Simulation summary

With LDA on r²SCAN+rVV10 geometries, we obtain for an unsupported 3-cation-layer (001) slab cleaved from ferroelectric o-HfO2 (Pca21) (P ∥ c, 1×2 cell, 1 O²⁻ moved (P− face → P+ face) per 52 Å²) (remark: not checked against measurements; the bare film is only metastable; it may have no barrier to the lower form; only metastable) an energy change from the bare film (per pair of charges put on the faces, negative if favorable) of -2.053 eV. Calculations on a slab model of the antipolar orthorhombic Pbca ZrO2 (100) surface (free-standing, 6 cation layers) (indexed with a = 10.1 Å, b = 5.3 Å, c = 5.1 Å, 1 × (O → 2 Cl) per 27 Å² surface cell on each side) with one-shot HSE06 on r²SCAN+rVV10 orbitals and geometries (remark: not checked against measurements; the bare film is only metastable) yield an energy change from the bare film (per O replaced by 2 Cl, taking up HCl and giving off H2O, negative if favorable) of -1.347 eV and a change in ionisation energy from the bare film (from the bulk band edge, mean of both faces) of 1.26 eV. Calculations on an unsupported 6-cation-layer (100) slab cleaved from ferroelectric o-Hf0.5Zr0.5O2 (Pca21) (polarization along c, alternating Hf/Zr cation planes, 26 Å² surface cell with 1 O added per face in a peroxo configuration) with one-shot HSE06 on r²SCAN+rVV10 orbitals and geometries (remark: not checked against measurements; the bare film is only metastable) yield an energy change from the bare film (per O added as a peroxide, taking up O2, negative if favorable) of 0.254 eV and a change in ionisation energy from the bare film (from the bulk band edge, mean of both faces) of -0.15 eV.